Calculated properties

compound & symmetry & case & functional & remark & result \\
\hline
ferroelectric orthorhombic zirconia & - & Cl at the O position, on the 4a site with 3 Zr + 1 O neighbours at a mean 2.23 Å & DFT (r2SCAN) & - & net atomic charge of Cl from Bader analysis, defect charge state +1 -0.68 e; net atomic charge of Cl from Bader analysis, defect charge state -1 -0.70 e \\
zinc-blende AlAs & F-43m & interstitial Cl & DFT (r2SCAN) & - & net atomic charge of Cl from Bader analysis, defect charge state +1 -0.77 e; net atomic charge of Cl from Bader analysis, defect charge state -1 -1.05 e \\
2H-tungsten diselenide & - & Cl interstitial & r2SCAN+rVV10 & - & net atomic charge of Cl from Bader analysis, defect charge state +1 -0.27 e; net atomic charge of Cl from Bader analysis, defect charge state -1 -0.58 e \\
cubic zinc telluride & F-43m & Cl at the Te position & r2SCAN+rVV10 & - & net atomic charge of Cl from Bader analysis, defect charge state +1 -0.67 e; net atomic charge of Cl from Bader analysis, defect charge state -1 -0.69 e \\
beta-gallium oxide & - & Cl interstitial & DFT (r2SCAN) & - & net atomic charge of Cl from Bader analysis, defect charge state +1 0.06 e; net atomic charge of Cl from Bader analysis, defect charge state -1 -0.69 e \\
GeAsSe & Pnna & Cl on Se's site & r2SCAN+rVV10 & - & net atomic charge of Cl from Bader analysis, defect charge state +1 -0.52 e; net atomic charge of Cl from Bader analysis, defect charge state 0 -0.56 e; net atomic charge of Cl from Bader analysis, defect charge state -1 -0.57 e \\
hexagonal cadmium selenide & - & Cl interstitial & r2SCAN+rVV10 & the guest may have taken a host atom's site & net atomic charge of Cl from Bader analysis, defect charge state +1 -0.64 e \\
zinc-blende aluminum antimonide & - & Cl interstitial & r2SCAN+rVV10 & - & net atomic charge of Cl from Bader analysis, defect charge state +1 -0.83 e; net atomic charge of Cl from Bader analysis, defect charge state -1 -1.02 e \\